Computed values

| Crystal | Space group | Theory | Remark | ΔH_mix relative to Y₃Sc₃In₂N₈ (P2/m) and Y₃Al₃In₂N₈ (P2/m) [meV atom⁻¹] |
|---|---|---|---|---|
| In₂Al₂ScY₃N₈ | P2/m, no. 10 | HSE06 | doubtful: it includes the strain energy of another functional's geometry | 18.45 |